r2SCAN meta-GGA run on BiCrTi5V in Amm2 finished: formation energy = -0.03 eV atom⁻¹
r2SCAN meta-GGA run on Nb3Pd4C3 in Pbcm finished: formation energy = -0.36 eV atom⁻¹
r2SCAN meta-GGA run on N5W3 in Cmcm finished: formation energy = -0.24 eV atom⁻¹
r2SCAN+rVV10 run on BiSb2Se5 in P21/m finished: formation energy = -0.29 eV atom⁻¹